DFT results

compound, symmetry, system, method, result
Mn2FeInN, P4/mmm, "neutral vacant Fe site (VFe), pure-element reservoirs, 30-atom supercell", DFT-r2SCAN, defect formation energy 0.20 eV
EuMoO4, I41/a, "(001) face, 11.5 Å slab", DFT-PBEsol, work function Φ 3.75 eV
Au3Te6Br2Cl, P1, -, rVV10, volume per atom 30.7 A^3/atom
Sc3Se2S2, C2/m, "(110) face, 3.5 Å slab", DFT-PBEsol, γ_surf 0.88 J m-2